formula, system, method, remark, "E_removal (easiest site found, any ligands from the surface) [eV]"
"Si(100)-(2×1), with one H on each dimer atom, after replacing 3.4 H per nm² by F", "removal of one surface atom as SiF2(g), 1.18 nm² cell", HSE06//r²SCAN+rVV10, not checked against measurements; an upper bound, 5.12
"initially bare Si0.5Ge0.5(100), with buckled dimers (p(2×2)), after adsorbing 4.9 Br per nm²", "removal of one surface atom as GeBr(g), 1.23 nm² supercell", rev-vdW-DF2//r²SCAN+rVV10, not checked against measurements; an upper bound; one random arrangement of the alloy, 4.31
adsorbate-free Cu(111), "removal of one surface atom as Cu(g), 0.66 nm² supercell", rev-vdW-DF2//r²SCAN+rVV10, not checked against measurements; an upper bound, 4.41
restructured a-HfO2 with F after adsorption of 3.3 HF molecules per nm², "removal of one surface atom as H2O(g), 1.20 nm² supercell", HSE06//r²SCAN+rVV10, "not checked against measurements; a rebuilt layer, which a real surface needn't reach; an upper bound; one patch of a glass that a learned potential made", 1.26